Simulation summary

BaSrZn4 in P6/mmm was studied in PET-OMat-S (machine-learned potential), where its bulk modulus equals 30 GPa.
B2FeRu in Imm2 was studied in PBEsol, where its bulk modulus equals 298 GPa.
Within PBEsol, SrYZn4 in Immm is found to have a bulk modulus of 56 GPa.
Within PBEsol, Sr6TiO8 in Fm-3m is found to have a bulk modulus of 98 GPa.
BaS5Sr4 in I4/mmm was studied in HSE06, where its bulk modulus equals 49 GPa.
C6Ta3TiV2 in P3m1 was studied in PBEsol, where its bulk modulus equals 320 GPa.
AgGa5S8 in F-43m was studied in PET-MAD-S 1.6 (machine-learned potential), where its bulk modulus equals 83 GPa.
Mg3O6Sc2 in R3m was studied in MACE-MPA-0+D3(BJ) (machine-learned potential), where its bulk modulus equals 135 GPa.